{"formula": "H atom loss from gaseous TiH₄ to form TiH₃", "xc": "CCSD(T)//ωB97X-D3(BJ)", "remark": "not checked against measurements", "D_0 [eV]": 2.38}
{"formula": "Br atom loss from gaseous ZrBr₂ to form ZrBr", "xc": "B2GP-PLYP-D3(BJ)//ωB97X-D3(BJ)", "remark": "not checked against measurements; a ground state's spin is unsure", "D_0 [eV]": 4.81}
{"formula": "gas-phase dissociation TeMeBr → TeMe + Br", "xc": "ωB97M-V//ωB97X-D3(BJ)", "remark": "not checked against measurements", "D_0 [eV]": 2.05}
{"formula": "the gas-phase dissociation TiCl3(OCH2CF3) → TiCl2(OCH2CF3) + Cl", "xc": "PBE0-D3(BJ)//ωB97X-D3(BJ)", "remark": "not checked against measurements", "D_0 [eV]": 3.89}